Compound  Space group  Case  Theory  Remark  Result
step Si(CH3)2(CHCH2)* → Si(CH3)2* + CH2CH* on the (001) surface of η2-CuAl (b < c < a) with Al/Cu termination  -  -  rev-vdW-DF2  this method missed its lab check  activation barrier from the adsorbed reactant 1.63 eV
alpha-alumina  #167  Hg(Al) center, spin-polarized, total moment 0 μB at charge state -1 and 1 μB at charge state -2  r2SCAN  such values missed their lab check  relaxation energy (charge -1, from the geometry of charge -2) 1.34 eV; Huang Rhys factor (charge -1, from the geometry of charge -2) 26; effective phonon energy (charge -1, along the -1/-2 configuration coordinate) 43 meV; effective phonon energy (charge -2, along the -1/-2 configuration coordinate) 40 meV; emission width at 0 K (hole capture at charge -2) 0.67 eV
clean Mo(110) surface  -  band of the rock of CH2 bonded to C and three Mo (one mode per cell) at the reacting site after the step Et* → CH2=CH2* + H* (earlier: Et is adsorbed alone), A_cell = 1.1 nm²  r²SCAN+rVV10  not checked against measurements; the product may have lower forms  infrared intensity (per cell, field normal to the surface) 0.1 km/mol
β-Si3N4(0001) with 6.0 NH2 and 6.0 NH per nm²  -  O atom (in a molecule with no bond to the surface; bonded to C; one of 6 alike) of intact adsorbed dicobalt hexacarbonyl tert-butylacetylene, coverage 0.67 per nm²  r²SCAN+rVV10  -  bond length O-C 1.14 Å; height above the adsorbate-free surface's top heavy atom 2.8 Å
amorphous In-Ga oxide (In:Ga = 1:5)  -  O atom (bonded to 3 Ga; 2.92 Å from the defect) at interstitial H (charge -1; as a hydroxyl; nearest metals Ga at 2.2 Å, In at 2.6 Å, Ga at 2.8 Å, Ga at 2.8 Å and Ga at 3.1 Å)  r2SCAN  such values missed their lab check; a learned potential made the glass; metals trap two of the electrons, and in HSE06 such forms are almost never as stable as charge +1; includes a lasting rearrangement of the glass  quadrupole coupling C_Q of ¹⁷O 4.48 MHz; field-gradient asymmetry η 0.16
near-interface Ge dangling bond backed by three Ge, HfO2 on Ge(001)  -  0.7 Å into the Ge from interface 2, the lower (001) face of Ge against HfO2, total charge 0, reaction: among the atoms of Ge• + HCl, a step that breaks Ge-Ge, Hf-O and O-H and forms Ge-H and Hf-Cl  RPBE  one path at one site in one model; a more direct path may be much lower; the end is hardly a minimum; the climb out of an intermediate well exceeds this barrier; more than one step, with one saddle converged; the products have a lower arrangement; not checked against measurements  reverse barrier 0.00 eV
Ru(PF3)5 adsorbed on Ru(0001) with an O precoverage of 5.0 nm⁻²  -  lateral cell area: 1.59 nm²  rev-vdW-DF2  -  longest Ru-P bond length within the adsorbate 2.27 Å; longest F-P bond length within the adsorbate 1.61 Å
an extra Ag atom in amorphous SiO2 of ordinary density, built by bond switching  -  charge 0, mean over cells  r2SCAN  not checked against measurements; the glass is a bond-switching model; a lower path may be missing  barrier to migrate 10 Å from its lowest site 0.72 eV